At the r²SCAN level, orthorhombic SrBiO2Cl (space group Cmcm) shows an E_f of -2.23 eV per atom. According to r²SCAN, tetragonal Cu3PS4 (copper thiophosphate) (space group I-42m) has an E_f of -0.36 eV per atom.